hybrid DFT (HSE06) predicts that monoclinic LaGaSe2 (space group No. 6) has a net magnetic moment of 0.00 μB per atom.
DFT (r2SCAN) predicts that rhombohedral LiHoSe2 (space group No. 166) has a shear modulus of 28 GPa and a Young's modulus of 70 GPa.
DFT (r2SCAN) gives monoclinic Li2Sn2Se3 (space group No. 15) a formation energy of -0.83 eV per atom.
DFT (r2SCAN) predicts that GdNi7O12 (space group Im-3) (remark: the magnetic order is undecided) has a net magnetic moment of 0.00 μB per atom.
r²SCAN+rVV10 predicts that rhombohedral Hf6ON (space group No. 148) has a density of 13.38 g/cm³, an energy above competing phases of 0 meV/atom, a cohesive energy of 7.27 eV/atom and a states at Fermi level of 0.36 per eV per atom.
DFT (r2SCAN) predicts that tetragonal Mn5SiB2 (space group No. 140) has a volume of 10.1 Å³ per atom.
DFT (r2SCAN) predicts that Co2CrGa (space group Fm-3m) has a density of 8.71 g/cm³, an energy above competing phases of 35 meV/atom, a cohesive energy of 4.00 eV/atom and a states at Fermi level of 0.50 per eV per atom.
DFT (r2SCAN) gives tetragonal YBiO4 (space group No. 125) a formation energy of -2.21 eV per atom.
hybrid DFT (HSE06) predicts that monoclinic GaAl2Te3 (space group No. 12) has a net magnetic moment of 0.00 μB per atom.
DFT (r2SCAN) gives monoclinic Ba2W3O10 (space group No. 12) a net magnetic moment of 0.00 μB per atom.
r²SCAN with spin-orbit coupling predicts that MgPdTe (space group F-43m) has an inversion energy by r2SCAN (negative if inverted) of -1.38 eV.
r²SCAN+D4 gives monoclinic GeTeSe (space group No. 14) a volume of 31.7 Å³ per atom.